Formula & Case & Functional & Remark & Isotropic ⁵⁷Fe hyperfine coupling a [MHz] & Axial ⁵⁷Fe hyperfine coupling b (A∥ = a + 2b) [MHz] \\
\hline
gallium nitride (GaN) & Sc_{Ga}–Fe_{Ga} complex, charge 0, spin 5/2, about C1 symmetry, nucleus: Fe with 4 N at 1.94 to 1.97 Å, part of the defect and with the most spin & HSE06 & transition-metal guests' couplings missed their lab check; the orbital term is left out, and may be large & -15.3 & 0.08 \\